First-principles data

## pristine (10-10) facet of GaN, recoil ejection of N from the surface, N recoil perpendicular to and away from the surface, site 0.91 Å below the outermost atom, 4 N–Ga surface bonds, cell area 0.99 nm², 0 K
r²SCAN+rVV10 on r²SCAN geometries results
remark: not checked against measurements
frozen-geometry removal energy E_rem of neutral N: 8.28 eV

## wurtzite aluminum nitride in P63mc, Si-on-Al substitution next to a Zr-on-Al substitution, C1-symmetric defect with net charge 0
RPBE at r²SCAN's lattice results
minimum Si-N bond distance at the defect site: 1.712 angstrom

## layered hexagonal Al0.67Sc0.33N co-doped with 2.08 cat% Zn and 2.08 cat% Hf, held flat, fully relaxed Al30Sc16HfZnN48 supercell, one special quasi-random structure
r²SCAN+rVV10 results
remark: not checked against measurements
lattice parameter a: 3.439 angstrom
unit-cell parameter c: 4.307 angstrom

## aminated monoclinic HfO2(001), with 3.8 bridging NH2 and 3.8 bridging OH per nm², then modified (added HF: 5.7 per nm²), recoil ejection of F from the surface, kick along the outward normal to the F atom, which has 1 F-Hf bond to the surface and lies 2.32 Å below the highest atom, 1.06 nm² cell at 0 K, one trajectory after a recoil of 8.616 eV
r²SCAN molecular dynamics results
remark: the fragment may still share charge with the slab where its flight was stopped
sphere-integrated magnetic moment on the F after 5.87 fs: 0.00 μ_B
sphere-integrated magnetic moment on the F after 12.2 fs: 0.00 μ_B
sphere-integrated magnetic moment on the F after 17.88 fs: 0.00 μ_B
sphere-integrated magnetic moment on the F after 25.07 fs: 0.00 μ_B
sphere-integrated magnetic moment on the F after 31.29 fs: 0.00 μ_B
sphere-integrated magnetic moment on the F after 39.08 fs: 0.00 μ_B

## ordered In0.25Al0.75As in P-43m, Ru-on-Al substitution, alloy with ordered site occupancies
DD-RSH-CAM results
remark: less sure for a partly filled d or f shell
trap level E_t − E_v (0/1+): 0.66 eV
trap depth E_c − E_t (0/1+): 1.60 eV
trap level E_t − E_v (1-/0): 1.35 eV
trap depth E_c − E_t (1-/0): 0.91 eV
trap level E_t − E_v (2-/1-): 1.80 eV
trap depth E_c − E_t (2-/1-): 0.45 eV

## O* on Al-terminated Ni2Al3(10-11) (* = surface-bound atom)
rev-vdW-DF2 results
adsorbate net charge from Bader charge analysis: -1.78 e
adsorption-induced work function change at a coverage of one adsorbate per 1.21 nm²: 0.03 eV
highest harmonic vibrational frequency of the adsorbate: 468 1/cm

## gaseous Ga2(C4H7O3)2(Me)4 (C4H7O3 has SMILES COC(=O)C(C)[O-]), from the crystal with space group P21, Z = 2 per primitive cell
rev-vdW-DF2 results
μ: 2.08 D
lowest harmonic frequency: 22 1/cm
average Ga-O bond distance: 2.026 angstrom
average Ga-C bond distance: 1.968 angstrom

## vitreous Hf2Si2O5N2, reaction Si-O + H2 → Si-H + H-O of one molecule with one Si-O bond, one 1.61 Å Si–O bond chosen for a low transition state, attacked Si bonded to 3 O and 1 N, leaving O bonded to 1 Si and 1 Hf at 97° to the bond
rev-vdW-DF2 on r²SCAN+rVV10 geometries results
remark: not checked against measurements; a learned potential made the glass; other bonds change too; the search is unsure in glasses with a metal
ΔE(free molecule + empty glass → pre-reaction complex): 0.52 eV